Task: estimate the HSE12s result for a two-dimensional crystal of monoclinic ordered GeSe0.75Te0.25 [P21/m] (2-layer stack).
Answer: conduction band minimum below the vacuum level 3.43 eV

Q: What does HSE06 give for orthorhombic radium silver tin selenide RaAg2SnSe4(0 0 1) surface [I222] (slab thickness = 8.5 Å)?
A: The conduction band minimum below the vacuum level is 3.73 eV.

Q: What does r²SCAN+rVV10 give for tetragonal rubidium nickel chloride Rb2NiCl5(1 0 0) surface [I4mm] (slab thickness = 7.0 Å)?
A: The conduction band minimum below the vacuum level is 5.88 eV.

Q: What does PBEsol give for the (101) surface of Sr2SbBr [I41/amd] (11.6 Å film)?
A: The conduction band minimum below the vacuum level is 1.87 eV.

Task: estimate the HSE06 result for tetragonal cesium thallium niobium telluride CsTl2NbTe4(1 0 0) surface [I-42m] (slab thickness = 12.3 Å).
Answer: conduction band minimum below the vacuum level 3.73 eV

Q: What does HSE06 give for the (11-20) surface of TlSbTeO6 [P312] (5.3 Å film)?
A: The conduction band minimum below the vacuum level is 3.65 eV.

Task: estimate the HSE06 result for a sheet of SnGeBi4Te8 [P2/m] (2 layers).
Answer: conduction band minimum below the vacuum level 4.19 eV

Task: estimate the rVV10 result for a two-dimensional crystal of trigonal titanium tin platinum selenide TiSnPtSe6 [P312] (4-layer stack).
Answer: conduction band minimum below the vacuum level 5.54 eV

Task: estimate the r2SCAN result for the (110) surface of In2Ti2O7 [C2/m] (5.2 Å film).
Answer: conduction band minimum below the vacuum level 4.04 eV

Q: What does r²SCAN+D3(BJ)-ATM give for tetragonal Li2AcBS4(1 0 0) surface [I-42m] (slab thickness = 6.3 Å)?
A: The conduction band minimum below the vacuum level is 3.86 eV.

Task: estimate the r2SCAN result for monoclinic ordered Rb0.2K0.8F(1 1 0) surface [C2/m] (slab thickness = 10.8 Å).
Answer: conduction band minimum below the vacuum level 0.57 eV

Q: What does r²SCAN+D3(BJ) give for the (001) surface of Ba2HfO4 [I4/mmm] (6.7 Å film) (remark: doubtful: the cell, or its vacuum, may be too small for this result)?
A: The conduction band minimum below the vacuum level is 0.69 eV.

Task: estimate the WC result for the (001) surface of SC16 GaAs [Pa-3] (6.9 Å film).
Answer: conduction band minimum below the vacuum level 3.86 eV
Measurements on GaAs (F-43m) find an electron affinity of 4.07 eV (p-type).

Q: What does HSE06 give for the (010) surface of CuMnBiSe3 [P21/m] (5.9 Å film) (remark: not the ground state)?
A: The conduction band minimum below the vacuum level is 4.35 eV.

Q: What does PBEsol give for the (100) surface of Rb2CdSnTe4 [I-42m] (4.4 Å film)?
A: The conduction band minimum below the vacuum level is 3.69 eV.

Q: What does HSE06 give for hexagonal strontium silver phosphide SrAgP(11-20) surface [P63/mmc] (slab thickness = 8.7 Å)?
A: The conduction band minimum below the vacuum level is 2.88 eV.

Q: What does r²SCAN+D3(BJ)-ATM give for orthorhombic ordered Cd0.4Hg0.6S0.6Se0.4(0 1 0) surface [Imm2] (slab thickness = 4.2 Å)?
A: The conduction band minimum below the vacuum level is 4.11 eV.

Task: estimate the rVV10 result for a two-dimensional crystal of monoclinic gold thallium bromide AuTlBr4 [C2/m] (2-layer stack).
Answer: conduction band minimum below the vacuum level 6.00 eV

Task: estimate the HSEsol result for a two-dimensional crystal of orthorhombic GeO [Pca21] (2-layer stack).
Answer: conduction band minimum below the vacuum level 2.73 eV

Q: What does MGGAC give for orthorhombic lithium magnesium indium oxide LiMgInO3(0 1 0) surface [Imm2] (slab thickness = 10.7 Å)?
A: The conduction band minimum below the vacuum level is 2.56 eV.

Q: What does HSE12 give for chalcopyrite ZnSnN2(1 1 0) surface [I-42d] (slab thickness = 5.0 Å)?
A: The conduction band minimum below the vacuum level is 4.28 eV.

Q: What does HSE06 give for orthorhombic tin mercury selenide SnHg3Se4(0 1 0) surface [Pmn21] (slab thickness = 15.0 Å)?
A: The conduction band minimum below the vacuum level is 3.63 eV.

Q: What does r2SCAN give for trigonal GaB3N3P(11-20) surface [P3m1] (slab thickness = 5.8 Å)?
A: The conduction band minimum below the vacuum level is 3.75 eV.

Q: What does PBEsol give for cubic Cs-Na-Bi compound CsNa2Bi(1 1 0) surface [Fm-3m] (slab thickness = 5.7 Å)?
A: The conduction band minimum below the vacuum level is 2.04 eV.